Computed values

short-circuited metal-insulator-metal stack (metal: Mo(110), insulator: wurtzite Al0.67Sc0.33N(0001)), 8 cation planes thick, ordered alloy with zigzag chains of the rarer cation, bcc Mo strained to fit the film, abrupt single-domain model, with 1/3 H added for each outermost cation at its top interface by TASK on r²SCAN+rVV10 geometries (remark: not checked against measurements; such voltages were far off in lab checks, mostly with the wrong sign) -> built-in potential Vbi (n-type Schottky barrier at the top electrode minus that at the bottom, at D = 0) -0.01 V